crystal	space group	system	experiment	method	remark	result
MgInZr8Cu2	I4/mmm	-	-	LDA (VWN)	-	electronic DOS in a window of about ±0.4 eV centered on the Fermi energy 0.871 states/eV per atom
rock salt MgO	-	+4.5% shear strain between [001] and [110]	unstrained MgO (Fm-3m): band gap 7.83 eV	M11-L	-	theoretical minimum direct energy gap 5.451 eV
HfRuIrIn intermetallic	F-43m	-	-	r2SCAN meta-GGA	-	enthalpy of formation -0.73 eV per atom
VNb3	Fm-3m	-	-	r2SCAN meta-GGA	-	theoretical bandgap 0.00 eV
SrPt2Hg3 intermetallic	P6/mmm	+1.12% shear strain between [0001] and [11-20]	-	DFT (PBEsol)	-	lowest q = 0 optical phonon frequency ν_opt (minus sign if imaginary) 20.26 cm⁻¹
Ag2HgCl3I	P1	-	-	DFT (PBEsol)	-	K0 15 GPa
BiSbV2O8	P2	+1.5% biaxial strain in the (100) plane	-	r2SCAN meta-GGA	-	lowest q = 0 optical phonon frequency ν_opt (minus sign if imaginary) 17.07 cm⁻¹; ⟨ε∞⟩ 4.242; static refractive index n(0) averaged over directions 2.060
Ca2CoNi2 intermetallic	C2/m	-	-	HSE06 hybrid DFT	not the ground state	V/N 19.0 Å³/atom
HfTiMnAu intermetallic	P4mm	-	-	DFT (PBEsol)	-	electronic DOS in a window of about ±0.2 eV centered on the Fermi energy 0.799 states/eV per atom; average band velocity magnitude at EF 3.398 10⁵ m/s; Voigt–Reuss–Hill shear modulus 45.34 GPa; Hill-averaged Young's modulus 124.9 GPa; single-crystal elastic constant C11 261.8 GPa; single-crystal elastic constant C12 99.85 GPa
strontium lanthanum silicide SrLaSi4	I-4m2	-	-	DFT (PBEsol)	-	room-temperature resistivity 30.5 μΩ cm
potassium zinc fluoride K3ZnF6	P-1	-1.5% biaxial strain in the (001) plane	-	r2SCAN meta-GGA	-	lowest q = 0 optical phonon frequency ν_opt (minus sign if imaginary) 48.42 cm⁻¹
HfRuIrTl	F-43m	-	-	r2SCAN+rVV10	-	electronic DOS in a window of about ±0.2 eV centered on the Fermi energy 0.149 states/eV per atom